First-principles data

* rhombohedral In2Ga2N3F3 in R3: PET-MAD-S 1.6 (machine-learned potential) formation energy from the elements -1.22 eV/atom
* TiTa2CN2 in P-6m2: r2SCAN (remark: doubtful) formation energy from the elements -1.10 eV/atom
* hexagonal scandium tantalum nitride ScTaN2 in P63/mmc: PBE (remark: doubtful: it includes the strain energy of another functional's geometry) formation energy from the elements -1.87 eV/atom
* orthorhombic Ti-Mo-Al compound Ti3MoAl8 in Amm2: r2SCAN formation energy from the elements -0.41 eV/atom
* trigonal Ti2MnCN2 in P3m1: PBEsol formation energy from the elements -1.17 eV/atom
* monoclinic calcium cobalt oxide CaCo2O4 in C2/c: PBE (remark: not the ground state) formation energy from the elements -1.49 eV/atom
* cubic lithium lead titanium hydride LiPbTiH6 in F-43m: PBE formation energy from the elements 0.12 eV/atom
* tetragonal W-Ni compound WNi2 in I4/mmm: PBE formation energy from the elements -0.02 eV/atom
* rhombohedral Os-Cd-Zn-Ga compound Os2CdZn4Ga in R-3m: PET-OMAD-S (machine-learned potential) formation energy from the elements 0.32 eV/atom
* CePdAs in P63/mmc: PBEsol formation energy from the elements -1.09 eV/atom
* tetragonal rubidium sodium lead fluoride RbNaPb2F6 in P4/mmm: SevenNet-l3i5 (machine-learned potential) (remark: doubtful: it relaxed to a cell whose proportions differ from the given one's by over 8%) formation energy from the elements -2.43 eV/atom
* hexagonal hafnium tantalum nitride HfTaN2 in P-6m2: PBE formation energy from the elements -1.36 eV/atom